Simulation summary

DFT-r2SCAN run on Mg2HfO4 (Fd-3m), at 4 GPa (remark: without LO-TO splitting) finished: ω_max(Γ) = 816 cm-1
MACE-MPA-0 (machine-learned potential) run on LiPd2Au9 (P-3m1) finished: lowest ω_opt(Γ) (< 0 if imaginary) = 46.92 cm-1
DFT-HSE06 run on LaAg2Al2 (I4/mmm), +1.5% biaxial strain in the (110) plane (remark: without LO-TO splitting) finished: ω_max(Γ) = 325 cm-1
MACE-MPA-0 (machine-learned potential) run on La₂Ru₂Zn (Immm) (remark: doubtful: the cell is unstable against strain in DFT) finished: B_0 = 87 GPa
DFT-PBEsol run on ScAgSSe (Cm), -3% biaxial strain in the (010) plane finished: E_strained − E_unstrained = 14.52 meV/atom, mean biaxial stress (tension positive) = -3.993 GPa
DFT-r2SCAN run on Cd₄SnSe₂Te₃ (R3m), same cell size and shape as Pb₄SnSe₂Te₃ finished: average nearest-neighbour interatomic distance = 2.796 angstrom, average distance from the Cd site to its 6 nearest neighbors = 3.239 angstrom
optB86b-vdW run on MgCN₂ (R3̄m), (112̄0)-plane biaxial strain: -1% finished: mean atomic volume = 10.7 A^3/atom
TASK run on Cs₄In₄PoTe₃ (I4mm) finished: calculated VBM–CBM gap = 0.60 eV